First-principles data

amorphous 10:1:1 indium-gallium-zinc oxide, O atom (bonded to 4 In at 2.17 to 2.28 Å), pristine structure from quench run 6 by HSE06 on r2SCAN geometries (remark: such values missed their lab check; a learned potential made the glass) => C_Q(¹⁷O) -2.10 MHz
alpha-quartz SiO2 (P3221), As on Si's site next to Sn on Si's site, charge 0, spin 1/2, about C1 symmetry, nucleus: As with 4 O at 1.74 to 1.83 Å, part of the defect and with the most spin by PBEsol on HSE06 geometries (remark: this charge is never the stable one) => ⁷⁵As nuclear quadrupole coupling constant -75.1 MHz, N↑ − N↓ in the atom's Voronoi cell 0.396 electrons
Ir(100) with adsorbed CH$_2$CHCCCHCHC by rev-vdW-DF2 => total net Bader charge summed over the adsorbate atoms -0.75 e, work-function difference between the surface with and without the adsorbate, one adsorbate per 1.19 nm² -0.95 eV, harmonic ν$_{max}$ of the adsorbate 3083 cm⁻¹
CH$_3$CC adsorbed on Al/Cu-terminated θ-CuAl$_2$ (101) slab by rev-vdW-DF2 (remark: this method missed its lab check) => ΔE$_f$ [CH$_4$(g)/H$_2$(g) reference] 3.88 eV
freestanding ZrO$_2$ membrane with (101) faces and 6 cation layers, derived from the tetragonal P42/nmc polymorph, 3.6 × 3.6 × 5.2 Å indexing cell, bare, 1 Zr replaced by Y and 1 H in interstitial sites per 45 Å² cell, dopants in the second cation layer by LDA on r2SCAN+rVV10 geometries (remark: the same calculation in r2SCAN+rVV10 missed its lab check; the doped film is only metastable with the dopants in the middle) => segregation energy of Y dopants from mid-film sites (negative if energetically favourable) -0.468 eV per Y
C(100)-(2×1):H diamond, singly H-terminated dimer atoms, etch step F2(g) → 2 F (near the surface, with no covalent bond to it), with none of the surface's bonds parted, where those two aren't free atoms, but lie 1.9 Å apart as the molecule's anion (the first reaction of F2 near the C-C dimer bond of (*C)2(*CH)CH), simulation cell with a 1.01 nm² cross-section parallel to the surface by r2SCAN+rVV10 (remark: this method missed its lab check on barriers; another bond may react more easily; no saddle was found) => activation energy from the initial state 0.00 eV
initially clean β-Si$_3$N$_4$(10-10) with 3.0 H/nm² adsorbed, removal of one surface atom as NH3(g), simulation cell with a 1.32 nm² cross-section parallel to the surface by HSE06//r2SCAN+rVV10 (remark: not checked against measurements; a rebuilt layer, which a real surface needn't reach; an upper bound) => removal energy at the easiest site found, with any ligands taken from the surface 5.49 eV
isolated Ag adatom at the B-type step (triangular microfacet) on Re(0001) by transition-state theory on RPBE with r2SCAN+rVV10's prefactor (remark: the same calculation in r2SCAN+rVV10 missed its lab check on barriers) => step-edge diffusion hop rate per path along the lower side of the step at 25 °C 3.9e+06 s⁻¹, step-edge diffusion hop rate per path along the lower side of the step at 100 °C 5e+07 s⁻¹, step-edge diffusion hop rate per path along the lower side of the step at 250 °C 9.3e+08 s⁻¹, step-edge diffusion hop rate per path along the lower side of the step at 400 °C 4.7e+09 s⁻¹